First-principles data

According to PBEsol, substitutional Zn on the Cr site (Zn<sub>Cr</sub>) in A15 Cr<sub>3</sub>Ge (sublattice concentration 1/24) has an electronic DOS in a window of about ±0.4 eV centered on the Fermi energy of 0.778 states/eV per atom.
At the PBEsol level, CsCO<sub>3</sub> [R-3c, No. 167] shows a bulk modulus of 13 GPa.
At the r2SCAN+SOC level, Cd<sub>4</sub>SnS<sub>5</sub>(110) surface [I4/mmm, No. 139] (film thickness 10.9 Å) shows a calculated E<sub>g</sub> (direct) of 0.678 eV.
At the r2SCAN+D3(BJ) level, InAlO<sub>3</sub> [Cmc2<sub>1</sub>, No. 36] shows a hole effective mass m<sub>h</sub>* harmonically averaged over directions of 1.742 m_e and a median photon energy of the optical transitions of 10.44 eV.